Calculated properties

| Compound | Symmetry | System | Method | Remark | Result |
|---|---|---|---|---|---|
| NaPt2Se3 | P63mc | - | r2SCAN meta-GGA | - | electronic part of the relative permittivity (ε_el) 10.7; vibrational part of the static dielectric constant 3.38; refractive index 3.27; birefringence 1.243; sub-gap reflectivity R 0.283; electronic dipole polarizability 25.1 Å³ per formula unit |
| CoAlW2O8 | P-1 | - | r2SCAN+U | without LO-TO splitting | highest Γ-point phonon frequency 888 cm-1 |
| CdZnSn2As4 | I-4 | - | r2SCAN + spin-orbit coupling | The undoped crystal's own electrons and holes change the coefficient by 10 μV/K or more up to 10¹⁸ per cm³ at 300 K, up to 10¹⁹ at 600 K and up to 10²⁰ at 900 K, and the second set's often at heavier doping and lower temperature too. Those values, of which some even have their sign reversed, hang on the gap, and on giving electrons and holes the same relaxation time. r2SCAN usually makes a gap too narrow. HSE06 gives these bands a gap of 0.45 eV | intrinsic σ/τ at 300 K 0.17 ×10¹⁸ per Ω m s; intrinsic σ/τ at 600 K 0.69 ×10¹⁸ per Ω m s; intrinsic σ/τ at 900 K 1.5 ×10¹⁸ per Ω m s |
| BaSb3 | C2/m | - | HSE06 + spin-orbit coupling | - | intrinsic S at T = 300 K along the principal axis with the smallest σ 1 uV/K; intrinsic S at T = 600 K along the principal axis with the smallest σ -28 uV/K; intrinsic S at T = 900 K along the principal axis with the smallest σ -55 uV/K |
| LiNi2Sn | Fm-3m | - | PBEsol + spin-orbit coupling | - | SC transition temperature (mu star = 0.10) 0.00 K; SC transition temperature (mu star = 0.16) 0.00 K |
| LaZrO2N | Pnma | at 300 kelvin | r2SCAN meta-GGA | - | percentage ratio of third-order to harmonic forces under classical thermal sampling 13; percent 4-phonon contribution to τ⁻¹ of heat-carrying phonons 11; Wigner coherence term as a percentage of total κ_L 17 |
| HfVO4 | P2/c | at 300 kelvin | r2SCAN+U | - | grain-interior phonon thermal conductivity parallel to a at 100 nm grain size 5.4 W/(m·K); lattice thermal conductivity along the b axis within a single 100 nm grain 4.4 W/(m·K); intragranular κ_lat along the c axis (grain size 100 nm) 6.2 W/(m·K) |
| Sr2PN3 | Cmce | - | r2SCAN meta-GGA | without LO-TO splitting | highest Γ-point phonon frequency 1002 cm-1 |
| MgZn2WN4 | I-42m | hole-type charge carriers | HSE06 + spin-orbit coupling | - | Seebeck coefficient at 600 K and a carrier concentration of 1e+18 cm⁻³ 745 uV/K; Seebeck coefficient at 600 K and a carrier concentration of 1e+19 cm⁻³ 547 uV/K; Seebeck coefficient at 600 K and a carrier concentration of 1e+20 cm⁻³ 354 uV/K; Seebeck coefficient at 600 K and a carrier concentration of 1e+21 cm⁻³ 183 uV/K |
| cerium fluorosulfide | P4/nmm | at 600 kelvin | r2SCAN meta-GGA | - | grain-interior phonon thermal conductivity parallel to a at 100 nm grain size 2.0 W/(m·K); lattice thermal conductivity along the b axis within a single 100 nm grain 2.0 W/(m·K); intragranular κ_lat along the c axis (grain size 100 nm) 1.8 W/(m·K) |
| Li3RuO4 | P2/c | - | r2SCAN meta-GGA | - | √⟨u²⟩ per Cartesian component for Li at 0 K 0.089 Å; √⟨u²⟩ per Cartesian component for Ru at 0 K 0.031 Å; √⟨u²⟩ per Cartesian component for O at 0 K 0.055 Å |
| AgGaGeSe4 | I-4 | - | r2SCAN+rVV10 | - | root-mean-square displacement of silver along the c axis at 298 K 0.155 Å; 298 K rms displacement ⟨u_⊥c²⟩^(1/2) of silver atoms 0.161 Å; root-mean-square displacement of gallium along the c axis at 298 K 0.116 Å; 298 K rms displacement ⟨u_⊥c²⟩^(1/2) of gallium atoms 0.112 Å; root-mean-square displacement of germanium along the c axis at 298 K 0.105 Å; 298 K rms displacement ⟨u_⊥c²⟩^(1/2) of germanium atoms 0.115 Å |
| ZnFeGaO4 | Imma | at 300 kelvin | r2SCAN+U | - | lattice contribution to the thermal conductivity parallel to a 20 W/(m·K); κ_lat (b axis) 20 W/(m·K); phonon thermal conductivity parallel to c 21 W/(m·K) |
| Fe2V(PO4)3 | C2/c | - | r2SCAN+U | - | c_v at 298 K 0.656 J/(g K) |
| Sr4Se3S | R-3m | - | r2SCAN+rVV10 | - | formation energy -2.4 eV per atom |
| Cs2Zn3O4 | Ibam | - | r2SCAN meta-GGA | - | average on-site force constant of Cs 52 N/m; average on-site force constant of Zn 171 N/m; average on-site force constant of O 143 N/m |